First-principles data

At the RPBE level, interstitial F at the Σ3 (112)[1-10] symmetric tilt grain boundary in fluorite CoSi2 (solute concentration per unit boundary area: 0.96 nm⁻²) (remark: not checked against measurements) shows a segregation energy from the same sort of site in bulk CoSi2 (negative if bound) (most stable site) of -2.40 eV.